Calculated properties

r2SCAN run on non-crystalline In–Ga–Zn oxide with [In]:[Ga]:[Zn] = 4:1:1, O atom (bonded to 3 In and 1 Zn; 3.56 Å from the defect) at interstitial H (charge +1; as a hydroxyl; nearest metals Ga at 2.7 Å, In at 2.7 Å, In at 2.8 Å, In at 2.9 Å and In at 3.0 Å) (remark: such values missed their lab check; a learned potential made the glass; includes a lasting rearrangement of the glass) finished: ¹⁷O quadrupole coupling constant (C_Q) = -2.04 MHz, EFG asymmetry parameter η = 0.27
r2SCAN+rVV10//rev-vdW-DF2 run on Sc(cyclo[CCHCHCHCH])(Me-amd)Cp adsorbed on Sc/Si-terminated ScSi(010) (axes c < a < b), Me-amd: N,N'-dimethylacetamidinate (remark: the same calculation in rev-vdW-DF2 missed its lab check; an adsorbate's ring lies on the surface, and has nearly left its metal) finished: formation energy taking Sc(s), CH4(g), NH3(g) and H2(g) as the reference states = 11.72 eV
LDA run on Ge-substituted Hf0.75Zr0.25O2 with the tetragonal P42/nmc structure and an Ge cation fraction of 3.12%, zero stress, one Hf23Zr8GeO64 special quasirandom structure (SQS) (remark: not checked against measurements) finished: minimum pseudocubic lattice parameter = 5.008 Å, intermediate pseudocubic lattice constant = 5.009 Å, max(apc, bpc, cpc) = 5.096 Å
HISS run on diamond-cubic Ge, (Al_Ge + Al_Ge) complex, M_tot = 0 μ_B at q = 0, M_tot = 1 μ_B at q = -1 (remark: the pair isn't bound at some charges; this method missed its lab check) finished: (0/-) CTL above the VBM = 0.05 eV, (0/-) CTL below the CBM = 1.01 eV
ωB97X-D3(BJ) run on formation of Co(NH2)2Cl2 from CoCl2 and N2H4 by gas-phase oxidative addition finished: Hirshfeld atomic charge on cobalt in reactant 1 = 0.44 e, r_N–N (reacting bond, reactant 2) = 1.42 Å, N–N Mayer BO (reacting bond of reactant 2) = 1.08, q_Hirshfeld(N) at the reaction site in reactant 2 = -0.23 e
r2SCAN run on wurtzite GaN (space group P63mc), (Vac_Ga + Ge_Ga) complex, M_tot = 2 μ_B at q = 0, M_tot = 1 μ_B at q = -1 (remark: such values missed their lab check) finished: Franck–Condon energy EFC in final charge state 0, from the ground-state geometry of initial charge state -1 = 0.37 eV, Huang–Rhys factor on the q = 0 potential energy surface, starting from the q = -1 structure = 8.4, effective harmonic phonon energy of the q = 0 potential energy curve in the 0/-1 configuration coordinate diagram = 33 meV, Franck–Condon energy EFC in final charge state -1, from the ground-state geometry of initial charge state 0 = 0.38 eV, Huang–Rhys factor on the q = -1 potential energy surface, starting from the q = 0 structure = 7.8, effective harmonic phonon energy of the q = -1 potential energy curve in the 0/-1 configuration coordinate diagram = 37 meV
r2SCAN on r2SCAN+rVV10 geometries run on bare Cu2O(111), surface Cu atom (bonded to 2 O, and to Cl of the adsorbate; 0.5 Å below the adsorbate-free surface's top heavy atom) beside reacted Si2Cl6 (split into Cl4Si2 (on Cu and O) and 2 × Cl (on Cu)), coverage 0.81 per nm² (remark: another termination may be more stable; the surface is metastable, as it has a lower form; other products may be lower; less sure, as electrons probably drifted into a level that the hole pulls down) finished: Bader charge on Cu in the core-hole state, including the charge of the hole = 1.21 e
r2SCAN run on amorphous In_5Ta_1O_x (remark: a learned potential made the glass; not checked against measurements; sensitive to soft modes) finished: ionic part of the static dielectric constant = 14.7
RPBE//rev-vdW-DF2 run on the reaction Ni(PF3)4* → Ni(PF3)3* + PF3* on Ni/Si-terminated NiSi(111) precovered with 2.6 N(CH3)2 per nm², 1.54 nm² cell (remark: no saddle was found on the path; the reactant is unbound in this method, so this means little) finished: maximum energy along the proposed reaction path, relative to the adsorbed reactant = 1.54 eV
optB86b-vdW run on 4-layer GaSe stack in AbbA BccB CbbC AccA stacking order, atomic planes listed from the bottom, A/B/C for anions and a/b/c for cations (remark: not checked against measurements) finished: unit-cell parameter frozen at the single-layer value = 3.773 Å, electrostatic potential difference (vacuum above minus vacuum below) = 0.0 mV, out-of-plane polarization P_2D (positive upward) = 0.000 pC/m
ωB97X-D3(BJ) run on the gas-phase abstraction BBr3 + GeH3 → BBr2 + GeH3Br finished: distance between the newly bonded Ge and Br atoms in the second product = 2.30 Å, Mayer bond index for the Ge-Br bond formed in the second product = 1.01, q(Ge) (Hirshfeld, second product) = 0.30 e
HSE06 run on 4H-SiC (space group P63mc), B on Si's site next to F on C's site, 4H polytype, charge +1, spin 1/2, on the hexagonal site of Si and the quasi-cubic site of C, about C1 symmetry, nucleus: Si with 1 F at 1.83 Å and 3 C at 1.83 to 1.85 Å, 3.47 Å from the atom with the most spin (remark: this charge is never the stable one) finished: Voronoi spin population of the atom = 0.035 electrons, PAW-sphere s spin population of the atom = 0.001 electrons, atomic p spin population ρp (PAW sphere) = 0.015 electrons
r2SCAN+rVV10 run on magnesocene adsorbed on clean Al(111), 0.91 intact molecules per nm² finished: adsorbate-induced work function change = -0.46 eV
PBEsol + non-self-consistent spin-orbit coupling on rescaled r2SCAN geometries run on HfN (space group Fm-3m), free-standing 0.76 nm diameter [100] nanowire, 18 atoms per repeat, as Hf9N9, 300 K, current along the wire (remark: not checked against measurements) finished: ballistic conductance = 6.58 G₀, G_ballistic/A = 1.13 ×10¹⁵ S/m², Sharvin conductance per unit area relative to the bulk value = 1.07, conductivity ratio σ/σ_bulk assuming equal, constant relaxation times = 0.819
harmonic transition-state theory on optB88-vdW//rev-vdW-DF2 run on the reaction Ru(PhEt)(chd)* → Ru(cyclo[C(CHCH3)CHCHCHCHCH])(chd)* + H* on Ru(0001) precovered with 7.5 CO per nm², 1.59 nm² cell, PhEt: ethylbenzene, chd: 1,3-cyclohexadiene (remark: the same calculation in rev-vdW-DF2 missed its lab check on clean surfaces' barriers; the barrier may be too high, as the path starts above the reactants' lowest state; may be too fast, as any rise to the separated fragments isn't counted) finished: log10 k_fwd (s⁻¹) at 200 °C = 6.9, log10 k_fwd (s⁻¹) at 300 °C = 8.0, log10 k_fwd (s⁻¹) at 400 °C = 8.8
CCSD(T)//ωB97X-D3(BJ) run on gas-phase dissociative ionization e⁻ + ScCl3(SMe2) → ScCl2(SMe2)⁺ + Cl + 2 e⁻ (remark: not checked against measurements) finished: thermochemical threshold at 0 K = 11.43 eV